DFT results

Q: What does r2SCAN+rVV10 give for a hexagonal PrBr₃(101̄0)/cubic GaAs(111)B stack?
A: The interfacial work of separation is 0.0928 J/m², the minimum atom–atom distance between film and substrate is 2.80 Å and the interface dipole potential step ΔV is 0.0815 eV.

Task: estimate the r2SCAN+rVV10 result for a hexagonal ScB₂(0001)/tetragonal CoSn₂(100) stack.
Answer: interfacial work of separation 2.58 J/m², minimum atom–atom distance between film and substrate 2.38 Å and ΔΦ (ScB₂ relative to CoSn₂) 1.28 eV

Q: What does r2SCAN+rVV10 give for a cubic LaCd(110)/orthorhombic CaZrO₃(010) stack, lattice match 2 (remark: this method failed a lab check: work of separation)?
A: The interfacial work of separation is 1.53 J/m².

Q: What does r2SCAN+rVV10 give for an orthorhombic Si₂N₂O(110)/tetragonal Ba₄Sb₂O(101) stack?
A: The interfacial work of separation is 2.36 J/m², the minimum atom–atom distance between film and substrate is 1.60 Å and the interface dipole potential step ΔV is 2.73 eV.

Task: estimate the r2SCAN+rVV10 result for a cubic Ni₃Si(111)/rhombohedral RbDyS₂(0001) stack (remark: this method failed a lab check: work of separation).
Answer: interfacial work of separation 0.452 J/m²

Task: estimate the r2SCAN+rVV10 result for a tetragonal Pd₄S(100)/cubic CoSi₂(110) stack.
Answer: interfacial work of separation 3.93 J/m², minimum atom–atom distance between film and substrate 2.30 Å and ΔΦ (Pd₄S relative to CoSi₂) 0.00167 eV

Task: estimate the r2SCAN+rVV10 result for a monoclinic BiO₂(100)/tetragonal Cu₂ZnSnS₄(001) stack, lattice match 3.
Answer: interfacial work of separation 1.24 J/m², minimum atom–atom distance between film and substrate 1.96 Å and interface dipole potential step ΔV -0.0637 eV

Task: estimate the r2SCAN+rVV10 result for a hexagonal MoP(101̄0)/tetragonal PtS(101) stack (remark: this method failed a lab check: work of separation).
Answer: interfacial work of separation 1.41 J/m²